Computed values

Q: What does HSE06@PBE give for otavite (CdCO3) [R-3c] ((10-10) plane strained biaxially by -3.6%, remaining dimensions unchanged)?
A: The theoretical minimum vertical band gap is 5.591 eV.

Task: estimate the HSE03 result for laurite (RuS2).
Answer: theoretical minimum vertical band gap 1.727 eV
Experiment gives RuS2 (Pa-3) a smallest direct gap of 1.85 eV.